First-principles data

According to HSE06 on r2SCAN geometries, an In atom (bonded to 6 O; 3.10 Å from the defect) at an O vacancy holding two H (charge +2; as one H on metal and a hydroxyl; the missing O was bonded to 3 In; nearest metals In at 2.1 Å, In at 2.1 Å, In at 2.2 Å, In at 3.0 Å and In at 3.5 Å) in a-InGaZnO (In:Ga:Zn = 4:1:1) (remark: such values missed their lab check, which had only other elements; a learned potential made the glass; the structure isn't a minimum in HSE06) has a ¹¹⁵In NQCC (C_Q) of 120 MHz.
According to r2SCAN, an In atom (bonded to 4 O at 2.03 to 2.10 Å) in indium zinc oxide (amorphous, 2 In per 1 Zn) (pristine, quenched model 6) (remark: such values missed their lab check, which had only other elements; a learned potential made the glass) has a ¹¹⁵In NQCC (C_Q) of 156 MHz and a quadrupole asymmetry parameter η of 0.84.
At the r2SCAN level, an In atom (bonded to 6 O at 2.11 to 2.53 Å) in a-InGaZnO (In:Ga:Zn = 3:2:1) (pristine, quenched model 4) (remark: such values missed their lab check, which had only other elements; a learned potential made the glass) shows a ¹¹⁵In NQCC (C_Q) of 191 MHz and a quadrupole asymmetry parameter η of 0.23.
At the HSE06 on r2SCAN geometries level, an In atom (bonded to 6 O; to 5 O without the defect; 3.17 Å from the defect) at an O vacancy (charge +2; the missing O was bonded to 3 In; nearest metals In at 2.1 Å, In at 2.3 Å, In at 2.4 Å, In at 3.0 Å and In at 3.2 Å) in a-InGaZnO (In:Ga:Zn = 5:1:6) (remark: such values missed their lab check, which had only other elements; a learned potential made the glass) shows a ¹¹⁵In NQCC (C_Q) of -208 MHz.
At the r2SCAN level, an In atom (bonded to 6 O; 2.70 Å from the defect) at interstitial H (charge -1; as a hydroxyl; nearest metals In at 2.7 Å, In at 2.7 Å, In at 2.7 Å, In at 2.8 Å and Ga at 3.1 Å) in a-InGaZnO (In:Ga:Zn = 3:1:1) (remark: such values missed their lab check, which had only other elements; a learned potential made the glass; metals trap two of the electrons, and in HSE06 such forms are almost never as stable as charge +1; includes a lasting rearrangement of the glass) shows a ¹¹⁵In NQCC (C_Q) of 139 MHz and a quadrupole asymmetry parameter η of 0.30.
At the HSE06 on r2SCAN geometries level, an In atom (bonded to 6 O at 2.08 to 2.38 Å) in a-InGaZnO (In:Ga:Zn = 10:1:1) (pristine, quenched model 6) (remark: such values missed their lab check, which had only other elements; a learned potential made the glass) shows a ¹¹⁵In NQCC (C_Q) of -251 MHz.
According to HSE06 on r2SCAN geometries, an In atom (bonded to 6 O at 2.12 to 2.34 Å) (the highest in coupling of 3 such) in indium zinc oxide (amorphous, 5 In per 1 Zn) (pristine, quenched model 4) (remark: such values missed their lab check, which had only other elements; a learned potential made the glass) has a ¹¹⁵In NQCC (C_Q) of 228 MHz.
According to HSE06 on r2SCAN geometries, an In atom (bonded to 5 O at 2.00 to 2.43 Å) in indium gallium oxide (amorphous, 2 In per 1 Ga) (pristine, quenched model 7) (remark: such values missed their lab check, which had only other elements; a learned potential made the glass) has a ¹¹⁵In NQCC (C_Q) of -301 MHz.
According to LAK on r2SCAN geometries, an In atom (bonded to 5 O; 3.50 Å from the defect) at an O vacancy (charge 0; the missing O was bonded to 3 In and 1 Ga; nearest metals Ga at 1.6 Å, In at 2.0 Å, In at 2.3 Å, In at 2.7 Å and Ga at 3.4 Å) in amorphous In-Ga oxide (In:Ga = 3:1) (remark: such values missed their lab check, which had only other elements; a learned potential made the glass; it may ionize in a larger cell) has a ¹¹⁵In NQCC (C_Q) of 176 MHz.
According to r2SCAN, an In atom (bonded to 5 O; 3.88 Å from the defect) at an O vacancy holding one H (charge +1; as H on metal; the missing O was bonded to 2 In and 2 Zn; nearest metals Zn at 1.9 Å, In at 2.1 Å, Zn at 2.6 Å, In at 3.0 Å and In at 3.6 Å) in indium zinc oxide (amorphous, 1 In per 1 Zn) (remark: such values missed their lab check, which had only other elements; a learned potential made the glass) has a ¹¹⁵In NQCC (C_Q) of -102 MHz and a quadrupole asymmetry parameter η of 0.85.
According to LAK on r2SCAN geometries, an In atom (with a share of the trapped electrons; neighbours O at 2.23, 2.25, 2.25, 2.27 and 2.35 Å; nearest metal Zn at 2.96 Å; 1.68 Å from the defect) at an O vacancy (charge 0; the missing O was bonded to 2 In and 1 Zn; nearest metals In at 1.7 Å, In at 1.9 Å, Zn at 2.0 Å, Zn at 2.9 Å and Ga at 3.6 Å) in amorphous In-Ga-Zn oxide (In:Ga:Zn = 2:1:2) (remark: such values missed their lab check, which had only other elements; a learned potential made the glass) has a ¹¹⁵In NQCC (C_Q) of -120 MHz and a quadrupole asymmetry parameter η of 0.58.
At the r2SCAN level, an In atom (bonded to 5 O; 3.10 Å from the defect) at interstitial H (charge -1; as a hydroxyl; nearest metals Ga at 2.4 Å, Ga at 2.5 Å, Ga at 2.6 Å, Ga at 3.0 Å and In at 3.1 Å) in a-InGaZnO (In:Ga:Zn = 1:4:1) (remark: such values missed their lab check, which had only other elements; a learned potential made the glass; metals trap two of the electrons, and in HSE06 such forms are almost never as stable as charge +1; the sign means little, as η is near 1) shows a ¹¹⁵In NQCC (C_Q) of -137 MHz and a quadrupole asymmetry parameter η of 0.90.
At the LAK on r2SCAN geometries level, an In atom (bonded to 5 O; to 6 O without the defect; 3.05 Å from the defect) at an O vacancy with one H 3.2 Å away (charge -1; as H on metal; the missing O was bonded to 3 In and 1 Ga; the metals nearest to the vacant site are Ga at 1.7 Å, In at 1.8 Å, In at 2.5 Å, Ga at 3.6 Å and Ga at 3.7 Å) in indium gallium oxide (amorphous, 1 In per 1 Ga) (remark: such values missed their lab check, which had only other elements; a learned potential made the glass; metals trap two of the electrons, and in HSE06 such forms are almost never as stable as charge +1) shows a ¹¹⁵In NQCC (C_Q) of -176 MHz.
At the LAK on r2SCAN geometries level, an In atom (bonded to 6 O; 3.56 Å from the defect) at an O vacancy holding one H (charge -1; as H on metal; the missing O was bonded to 4 Zn; nearest metals Zn at 1.7 Å, Zn at 1.7 Å, Zn at 1.9 Å, Zn at 2.3 Å and Zn at 3.2 Å) in amorphous In-Zn oxide (In:Zn = 1:2) (remark: such values missed their lab check, which had only other elements; a learned potential made the glass; it may ionize in a larger cell; metals trap two of the electrons, and in HSE06 such forms are almost never as stable as charge +1) shows a ¹¹⁵In NQCC (C_Q) of 264 MHz.
According to HSE06 on r2SCAN geometries, an In atom (bonded to 5 O; 3.50 Å from the defect) at an O vacancy (charge +2; the missing O was bonded to 3 Ga; nearest metals Ga at 1.9 Å, Ga at 2.1 Å, Ga at 2.4 Å, Ga at 3.1 Å and In at 3.3 Å) in indium gallium oxide (amorphous, 1 In per 2 Ga) (remark: such values missed their lab check, which had only other elements; a learned potential made the glass) has a ¹¹⁵In NQCC (C_Q) of 222 MHz.
At the LAK on r2SCAN geometries level, an In atom (bonded to 5 O and 1 H; to 6 O without the defect; 2.02 Å from the defect) at an O vacancy holding one H (charge -1; as H on metal; the missing O was bonded to 4 In; nearest metals In at 1.9 Å, In at 2.2 Å, In at 2.4 Å, In at 2.4 Å and In at 3.4 Å) in amorphous In2O3 (remark: such values missed their lab check, which had only other elements; a learned potential made the glass; it may ionize in a larger cell; metals trap two of the electrons, and in HSE06 such forms are almost never as stable as charge +1; includes a lasting rearrangement of the glass) shows a ¹¹⁵In NQCC (C_Q) of -274 MHz.